- bismuth tantalate (BiTaO$_{4}$) (C2/c, no. 15): HSE theoretical bandgap energy 4.2 eV; vs measured: BiTaO4 (phase not stated): band gap = 2.7 eV
- thallium nickelate (TlNiO$_{3}$) (P2$_{1}$/c, no. 14): r2SCAN+U calculated density 9.63 g/cm3, energy above the lowest-energy combination of other phases 43 meV/atom
- cesium thallium trichloride (CsTlCl$_{3}$) (R$\bar{3}$, no. 148): r2SCAN+rVV10 magnetization M 0.0 μ_B/atom
- RbCuRu2O6 (Cmcm): r2SCAN+rVV10 largest atom-resolved magnetic moment 0.63 μ_B, magnetization 0.01 T, absolute DOS spin polarization at E$_{F}$ 34 %, energy by which FM order is favored over the best competing order -9 meV per magnetic atom